Calculated properties

| formula | symmetry | system | functional | remark | result |
|---|---|---|---|---|---|
| CaPtN | P42/mmc | on the lattice of BaPtN | r²SCAN | - | compression modulus 51 GPa |
| YScAl2N4 | I-4m2 | - | GGA-PBEsol | - | formation enthalpy -1.44 eV atom⁻¹ |
| C10H8ClN3 | P-1 | - | r2SCAN+D3(BJ) | - | lowest zone-centre optic mode frequency (negative when imaginary) 30.94 cm⁻¹ |
| Sr3NiNb2O9 | P-3m1 | - | optB88-vdW | - | total magnetic moment per atom 0.13 μ_B/atom |
| YCo2P2 | I4/mmm | - | HSE12s | - | calculated band-gap energy 0.00 eV |
| Co3Ni2Cu | P3m1 | - | BLYP | doubtful: it includes the strain energy of another functional's geometry | formation enthalpy 0.08 eV atom⁻¹ |
| Hg3SnSeTe3 | R3m | - | GGA-PBEsol | without LO-TO splitting | highest optical phonon frequency at Γ 140 cm⁻¹ |
| BiCrI6 | C2 | - | rVV10 | without LO-TO splitting | highest optical phonon frequency at Γ 209 cm⁻¹ |
| MgAg2ZrSe4 | I-4 | +2.4% biaxial strain in the (001) plane | r²SCAN | - | harmonic mean of the directional hole effective masses 1.098 m_e; E_strain 3.029 meV per atom; average in-plane stress (tensile positive) 0.733 GPa |
| YMn2C2 | I4/mmm | spins ferromagnetic | r²SCAN | doubtful: it relaxed to a cell whose proportions differ from the given one's by over 8% | average volume per atom 11.8 Å^3/atom |
| Bi2S2Te | I4/mmm | - | GGA-PBEsol | without LO-TO splitting | highest optical phonon frequency at Γ 287 cm⁻¹ |
| Ga4GeSb2Se | I-42m | - | PBE0 | - | average volume per atom 26.4 Å^3/atom |
| PdCu | Pmmn | on the lattice of PdAg | r2SCAN+rVV10 | doubtful: the average over energy may be far from the value at the Fermi level itself, and can even change the other way | density of states within about 0.2 eV of the Fermi energy 0.589 states/eV per atom |
| Cs2InCl5 | P4/mmm | -0.5% uniaxial strain along [100] | LDA | doubtful: the pseudopotential, basis or grid may have caused an error | electron band mass 1.02 m_e |
| LaAg2O4 | I4_1/a | -0.75% biaxial strain in the (001) plane | SG4 | - | calculated band-gap energy 0.00 eV |
| ordered Mg0.2Hg0.2Zn0.6Se | Imm2 | - | GGA-PBEsol | - | electron band mass 0.08 m_e |
| MoReTe4 | Pmmn | - | rev-vdW-DF2 | - | formation enthalpy -0.04 eV atom⁻¹ |
| CsCu2P | I4_1/amd | at 0.5 GPa | B3PW91 | - | calculated minimum direct band gap 2.449 eV |
| Fr8Pd4SbP3 | Imm2 | - | r²SCAN | - | formation enthalpy -0.40 eV atom⁻¹ |
| Pt2In3 | P-3m1 | -3% uniaxial strain along [0001] | vdW-DF-cx | - | density of states within about 0.2 eV of the Fermi energy 0.251 states/eV per atom; axial stress under uniaxial loading (tensile positive) -4.576 GPa |
| Li2SnS2Se | Cmc2_1 | - | GGA-PBEsol | - | compression modulus 31 GPa |
| PbHg2ZnTe4 | P-4m2 | - | r2SCAN+rVV10+SOC | - | average volume per atom 35.4 Å^3/atom |
| BaAg2ZrTeS2Se | P1 | - | r²SCAN | doubtful | harmonic mean of the directional hole effective masses 0.693 m_e |
| Pd2CoIn | P4/mmm | - | MACE-MPA-0 (machine-learned potential) | - | c44 78.96 GPa; Poisson's ratio νH in the Hill approximation 0.320; polycrystalline P-wave velocity 4.468 km/s; transverse elastic wave velocity in the polycrystal 2.297 km/s; Debye characteristic temperature from elastic data 306.0 K |